| Crystal | Space group | Case | Functional | Remark | Result | experimental value |
|---|---|---|---|---|---|---|
| SnMnIn2Te4 | I-42m | biaxially strained by -1.6% in the (001) plane | LDA | - | net magnetic moment μ 0.00 Bohr magnetons per atom | - |
| HfTiN2 | P-6m2 | on the lattice of HfZrN2 | PBEsol+SOC | doubtful | average Fermi velocity 3.590 10⁵ m/s | - |
| LaSi2 | P6/mmm | - | r2SCAN | - | cell volume per atom 21.6 Å3/atom | - |
| antiperovskite SnCo3C | - | - | r2SCAN | - | net magnetic moment μ 0.59 Bohr magnetons per atom | - |
| Cd2MgS3 | P3m1 | +3.6% biaxial strain in the (0001) plane | HSE06@PBE | - | theoretical bandgap 2.33 eV | - |
| HgAgO | P4/mmm | - | PBEsol | - | E_form -0.04 eV atom⁻¹ | - |
| AlScYN3 | P3m1 | biaxially strained by +0.5% in the (0001) plane | MACE-MPA-0 (machine-learned potential) | - | total energy per atom referenced to zero strain 0.760 meV/atom; ⟨σ_∥⟩ (tension positive) 2.084 GPa | - |
| HgBaF2Cl2 | R-3m | - | PW91+U | - | theoretical bandgap 2.35 eV | - |
| Rh3Hf | Pm-3m | biaxially strained by -3.6% in the (001) plane, cell otherwise fixed | r2SCAN+SOC | - | theoretical bandgap 0.00 eV | unstrained Rh3Hf (Cu3Au type, Pm-3m): band gap = 0 eV (a metal, no gap) |
| HfSTe | - | sheet | revPBE | - | valence band maximum below the vacuum level 5.23 eV | - |
| SnGe7C4 | P3m1 | - | PBEsol | - | cell volume per atom 15.9 Å3/atom | - |
| Sb2Te3 | C2/c | - | WC | - | theoretical bandgap 0.00 eV | Sb2Te3 (phase not stated): band gap = 0.3 eV (thermal gap, slowly crystallized samples; zero gap also reported) |
| LaCoO3 (lanthanum cobaltate) | Imma | biaxially strained by -3% in the (010) plane | r2SCAN | - | density of states within about 0.2 eV of the Fermi energy 0.212 states/eV per atom; degree of spin polarisation around E_F -14.71 %; highest spin magnetic moment among all atomic sites 1.412 Bohr magnetons | - |
| AuSbTeSe | R3m | - | PBEsol | - | E_form -0.06 eV atom⁻¹ | - |
| HfZrO4 (hafnium zirconate) | I41/a | - | r2SCAN | - | theoretical minimum direct band gap 4.914 eV | - |
| NbTaS2Se2 | P3m1 | +3% biaxial strain in the (0001) plane | rev-vdW-DF2 | - | density of states within about 0.2 eV of the Fermi energy 0.905 states/eV per atom; total energy per atom referenced to zero strain 23.79 meV/atom; ⟨σ_∥⟩ (tension positive) 5.765 GPa | - |